## RhAl in Pm-3m, Mn on Rh's site
RPBE on r2SCAN geometries results
remark: not checked against measurements
solution energy of Mn relative to bulk Mn and bulk Rh: 1.56 eV

## one additional Sr atom in an sp²-bonded amorphous BN network, charge state q = 0, lowest-energy site per supercell, averaged over supercells
DD-PBE0 on r2SCAN geometries results
remark: not checked against measurements; the glass is a bond-switching model; the glass settled further in some cells
solution energy relative to a free strontium atom: -3.58 eV

## an extra Ir atom in amorphous Na2Si2O5, charge -1, Fermi level at mid-gap, mean over cells' lowest sites
PBEsol on r2SCAN geometries results
remark: not checked against measurements; a learned potential made the glass
insertion energy relative to bulk Ir: 4.89 eV
solution energy relative to a free iridium atom: -3.48 eV

## OsAl in Pm-3m, Ga on Al's site, rich limits set by the pure elements or spontaneous vacancies, ignoring other compounds
RPBE on r2SCAN geometries results
remark: not checked against measurements
solution energy of Ga under Os-rich conditions, relative to bulk Ga: 0.26 eV
solution energy of Ga under Al-rich conditions, relative to bulk Ga: 0.98 eV

## cubic HfN in Fm-3m, no. 225, Rh atom occupying a Hf lattice site (Rh(Hf)), Δμi ≤ 0 and vacancy E_f ≥ 0 as the only bounds on the rich limits, no limits from other compounds
PBEsol on r2SCAN geometries results
remark: not checked against measurements
solution energy of Rh under Hf-rich conditions, relative to bulk Rh: 3.83 eV
solution energy of Rh under N-rich conditions, relative to bulk Rh: 1.94 eV

## Au_i in amorphous HfSiO4, q = -1, EF = Eg/2 above the VBM, average of the lowest-energy sites of all cells
r²SCAN results
remark: not checked against measurements; a learned potential made the glass
insertion energy relative to bulk Au: 2.09 eV
solution energy relative to a free gold atom: -1.34 eV

## tetragonal Ti2N in P42/mnm, no. 136, Zr atom occupying a Ti lattice site (Zr(Ti)), Δμi ≤ 0 and vacancy E_f ≥ 0 as the only bounds on the rich limits, no limits from other compounds
optB86b-vdW on r2SCAN geometries results
remark: not checked against measurements
solution energy of Zr under Ti-rich conditions, relative to bulk Zr: 0.55 eV
solution energy of Zr under N-rich conditions, relative to bulk Zr: -1.62 eV

## an extra Ga atom in amorphous Cu50Ta50, relaxed from the largest voids, mean over sites
PBEsol on r2SCAN geometries results
remark: not checked against measurements; a learned potential made the glass
insertion energy relative to bulk Ga: -0.13 eV
solution energy at the transition state of the lowest-barrier hop (bulk Ga reference): 0.74 eV

## Ir_i in amorphous ZrSiO4, q = +2, EF = Eg/2 above the VBM, average of the lowest-energy sites of all cells
DD-PBE0 on r2SCAN geometries results
remark: not checked against measurements; a learned potential made the glass
solution energy relative to a free iridium atom: -3.69 eV

## hexagonal NbSi2 in P6222, no. 180, Ag atom occupying a Si lattice site (Ag(Si))
RPBE on r2SCAN geometries results
remark: not checked against measurements
solution energy of Ag relative to bulk Ag and bulk Si: 2.14 eV

## cubic NiSi2 in Fm-3m, no. 225, C interstitial defect (C(i)), ground-state configuration, C adjacent to 3 Si and 1 Ni, for CH4 reacting to give dissolved C and free H2
PBEsol on rescaled r2SCAN geometries results
remark: not checked against measurements
E_sol (no ZPE): 4.69 eV
energy of solution corrected for zero-point vibrations using r2SCAN frequencies: 4.16 eV

## tetragonal Ti2CN in I41/amd, no. 141, Pt atom occupying a Ti lattice site (Pt(Ti)), chemically ordered alloy
RPBE on r2SCAN geometries results
remark: not checked against measurements
solution energy of Pt relative to bulk Pt and bulk Ti: 6.27 eV

## ZrSi2 in Cmcm, interstitial Na
RPBE on r2SCAN geometries results
remark: not checked against measurements; it pushes an atom of Si off its site
heat of solution of Na from bulk sodium: 4.41 eV

## vitreous WO3, one Ar atom, most stable site in a single supercell, center 3.17 Å from the nearest unperturbed host atom, shortest guest–host distance d(Ar–O) = 3.24 Å
r2SCAN on r2SCAN+rVV10 geometries results
remark: not checked against measurements; a learned potential made the glass; its cells are open ones, with large voids
incorporation energy relative to the isolated gas species (negative if bound): -0.11 eV

## WC in P-6m2, Sc on W's site, rich limits set by the pure elements or spontaneous vacancies, ignoring other compounds
PBEsol on r2SCAN geometries results
remark: not checked against measurements; may not be converged with the cell's size
solution energy of Sc under W-rich conditions, relative to bulk Sc: 1.78 eV
solution energy of Sc under C-rich conditions, relative to bulk Sc: 1.29 eV

## vitreous InGaZnO4, one Ar atom, most stable site in a single supercell, center 1.24 Å from the nearest unperturbed host atom, shortest guest–host distance d(Ar–O) = 2.67 Å
rev-vdW-DF2 on r2SCAN+rVV10 geometries results
remark: not checked against measurements; a learned potential made the glass; bonds of the glass change
incorporation energy relative to the isolated gas species (negative if bound): 1.48 eV